Simulation summary

| compound | space group | case | method | average surface energy of the equilibrium crystal shape from slabs relaxed with a machine-learned potential rather than DFT [J m-2] | area fraction of the dominant facet family in the Wulff shape (MLIP-relaxed slabs, no DFT relaxation) [%] | flatness of the equilibrium crystal shape from slabs relaxed with a machine-learning potential rather than DFT | elongation of the equilibrium crystal shape from slabs relaxed with a machine-learned potential rather than DFT | ECS sphericity from MLFF-relaxed slabs without DFT relaxation | {100} contribution to the surface area of the equilibrium crystal shape (ECS), from slabs optimized with an ML potential rather than DFT [%] |
|---|---|---|---|---|---|---|---|---|---|
| Ti₂WZn | Fm3̄m | face: (1 0 0) | a learned potential, on slabs that it relaxed and DFT didn't | 2.58 | 39 | 1 | 1 | 0.98 | 7 |